Computed values

With HISS, we obtain for S on the N site of a two-Si-coordinated N dangling bond near the Si2N2O/Si(001) interface (depth in a-Si2N2O = 0.4 Å, relative to interface 1) (remark: one site in one model; shallow levels aren't counted; the defect moves or rebonds away from this site) a stable charge with the Fermi level at the VBM of Si of 2 e and a stable charge with the Fermi level at the CBM of Si of 0.00 e.